DFT results

compound & space group & system & theory & result \\
\hline
ZrNb3C4 & R-3m & - & DFT (r2SCAN) & reflectivity for light of wavelength 450 nm 33 %; reflectivity for light of wavelength 550 nm 34 %; reflectivity for light of wavelength 633 nm 43 %; reflectivity for light of wavelength 650 nm 45 % \\
monoclinic Pu$_{2}$AgK$_{3}$S$_{6}$ & C2/m & - & r²SCAN+rVV10 & formation energy per atom -1.5 eV atom⁻¹ \\
Cu2PuI8 & C2/m & - & r²SCAN+U+rVV10 & 3d orbital population per Cu atom (occupied states) 9.8; Cu 3d-band center vs. VBM (occupied states) -2.39 eV; 6d orbital population per Pu atom (occupied states) 2.5; 5f orbital population per Pu atom (occupied states) 5.1; Pu 5f-band center vs. VBM (occupied states) -1.44 eV; 5p orbital population per I atom (occupied states) 5.1 \\
tetragonal Au$_{4}$Ag$_{4}$Cu & I4/mmm & - & DFT (r2SCAN) & bandgap calculated with spin–orbit coupling (SOC) 0.00 eV \\
tetragonal Gd$_{2}$O$_{6}$Se & I-42m & - & DFT (r2SCAN) & formation energy per atom -2.4 eV atom⁻¹ \\
orthorhombic PdCu$_{2}$Si & Cmcm & - & DFT (r2SCAN) & hyperbolic bandwidth 0.00 eV; avg. Im ε$_{inter}$ for λ from 800 to 2500 nm 42 \\
trigonal SnLiAsF$_{6}$ & P3 & - & r²SCAN+rVV10 & d$_{NN}$(As–F) 1.77 angstrom; d$_{NN}$(Li–F) 1.89 angstrom; d$_{NN}$(Sn–F) 2.08 angstrom \\
monoclinic PtPd$_{5}$Y$_{4}$ & C2/m & - & DFT (r2SCAN) & 4d orbital population per Y atom (occupied states) 1.9; barycentre of the filled part of the Y 4d band referenced to the Fermi energy -2.62 eV; 4d orbital population per Pd atom (occupied states) 9.3; barycentre of the filled part of the Pd 4d band referenced to the Fermi energy -3.33 eV; 5d orbital population per Pt atom (occupied states) 9.1; barycentre of the filled part of the Pt 5d band referenced to the Fermi energy -3.13 eV \\
BaBe2AsP & I4mm & - & DFT (r2SCAN) & zz component of the P electric-field-gradient tensor in its principal axis system -1.43 ×10²¹ V/m²; P quadrupolar asymmetry parameter η$_{Q}$ 0.00 \\
orthorhombic InCoLa$_{4}$Te & Cmcm & - & DFT (r2SCAN) & optical dielectric constant (real part, 633 nm) -0.25; dielectric loss factor ε″ at 633 nm wavelength 13 \\
hexagonal Rh$_{6}$LaGe$_{3}$Sb & P-6m2 & 121Sb Mössbauer parameters & DFT (r2SCAN) & chemical isomer shift of antimony with respect to InSb 2.88 mm/s; electric quadrupole interaction parameter eQV_zz for antimony -0.88 mm/s; zz component of the Sb electric-field-gradient tensor in its principal axis system 2.01 ×10²¹ V/m²; Sb quadrupolar asymmetry parameter η$_{Q}$ 0.00 \\
TiMnP & P-62m & - & DFT (r2SCAN) & colour parameter L* 78; a* 1; b* (CIELAB color) 3; chroma (C*$_{ab}$) 3 \\